compound & symmetry & case & theory & result \\
\hline
TiNi3Zn2 & P-3m1 & Ag substituting for Zn (site 1 of 3), 1 in 12 & hybrid DFT (HSE06) & density of states within about 0.4 eV of the Fermi level 0.500 states/eV per atom \\
TaNb5Ir2 & P-4m2 & neutral Nb-on-Ir antisite, 32-atom cell & optB88-vdW & density of states within about 0.4 eV of the Fermi level 0.758 states/eV per atom \\
In3O4 & I41/amd & Sn on the In site (4-fold site), sublattice concentration 1/12 & rSCAN & density of states within about 0.4 eV of the Fermi level 0.121 states/eV per atom \\
BaGePtSr & R3m & (11-20) face, 4.4 Å slab & HSE12s & calculated band gap 0.00 eV \\
ordered Sc2S0.5Te2.5 & C2/m & - & DFT (r2SCAN) & formation energy -1.48 eV/atom \\
wolframite-type GaO4Ta & - & (010) face, 16.7 Å slab & HISS+SOC & electron affinity 3.62 eV \\
AuTi2 & I4/mmm & - & DFT (r2SCAN) & formation energy -0.38 eV/atom \\
Au7Pd3 & C2/m & neutral vacancy on the Pd sublattice (next to 12 Au), Au-rich limit, 30-atom supercell & DFT (PBEsol) & formation energy 0.67 eV \\